First-principles data

compound, space group, case, method, remark, result, measured
SrGa2Al2, I4/mmm, -, "phonons alone in r²SCAN, at 300 K", -, "electronic mean free path ℓ at T = 300 K from r²SCAN, with any spin–orbit coupling correction included 9.1 nm; phonon contribution to the electrical resistivity at 300 K 25.64 micro-ohm cm", -
CuZnScTe₃, "C2/m, monoclinic", element: Cu, "r²SCAN, harmonic", -, single-axis r.m.s. atomic displacement √⟨u²⟩ of Cu at T = 298 K (r2SCAN meta-GGA) 0.1252 Å, -
O1-nickel(IV) oxide, "P-3m1, trigonal", -, "Meep, on r²SCAN+U+rVV10 with the gap of HSE06", -, 193 nm extinction ratio as a wire-grid polarizer 11.4 dB; transmittance of the wire-grid polariser at a wavelength of 193 nm 23 %, -
CrV₂Te₄, "C2/m, monoclinic", -, DFT (r2SCAN), -, modulus of rigidity 33 GPa; Young's modulus E 83 GPa, -
Sc2N, R-3m, (10-14) surface, DFT (PBEsol), -, work function 2.80 eV, -
CdGaSbTe, "R3m, rhombohedral", temperature: 300, r²SCAN+rVV10, -, "r2SCAN-BTE phonon thermal conductivity at 300 K, maximised over all directions 7.47 W/(m·K); mean κ_lat at 300 K with no phonon–isotope scattering (r2SCAN phonon BTE) 7.13 W/(m·K); proportion of heat-carrying phonon scattering due to four-phonon interactions in an r2SCAN BTE calculation at 300 K 21.4 %; Λ at κ_cum/κL = 0.5 (r2SCAN phonon BTE, 300 K) 53.8 nm; r2SCAN phonon thermal conductivity in the a direction at 300 K from Boltzmann transport theory 7.47 W/(m·K); b-axis κl at T = 300 K obtained by solving the BTE with the r²SCAN functional 7.47 W/(m·K)", -
Au₅ZnIn, "Cmcm, orthorhombic", -, DFT (r2SCAN), -, V/N 18.1 Å3/atom, -
Mg₂Ge₃O₈, "C2/m, monoclinic", -, r²SCANh, -, net magnetic moment μ 0.00 μB per atom, -
Sr6HfO8, Fm-3m, "gap: G0W0, wavelength: 193, thickness: 500", DFT (r2SCAN), -, calculated Kane energy EP of the lowest direct interband transition 4.21 eV, -
AgZn₂GaO₄, "I-42m, tetragonal", (101) facet, DFT (r2SCAN), may be polar, γ_surf 1.23 J m-2, -
pyrochlore gadolinium hafnate, -, -, "r²SCAN, with HSE06's ε∞", -, highest optical phonon frequency for q → 0 including the nonanalytic term 790 cm⁻¹; negative-permittivity bandwidth in the 770–1250 cm⁻¹ range 0 cm⁻¹, -
NaSmSe2, R-3m, -, DFT (r2SCAN), -, electronic dielectric permittivity εel (r2SCAN meta-GGA) 5.53, -
Ca₄RhIn, "P-1, triclinic", (010) facet, DFT (r2SCAN), -, work function 3.31 eV, -
Y₅Se₄S, "I4/mmm, tetragonal", -, r²SCAN+rVV10, -, net magnetic moment μ 0.00 μB per atom, -
RuBe₄, "Cmcm, orthorhombic", -, DFT (r2SCAN), -, V/N 9.1 Å3/atom, -
purple plague (AuAl2), Fm-3m, -, revTPSS, -, crystal density 7.70 g/cm3; total DOS at the Fermi energy 0.30 per eV per atom, "density 7.71 g/cm³ (fcc, X-ray density from lattice constant)"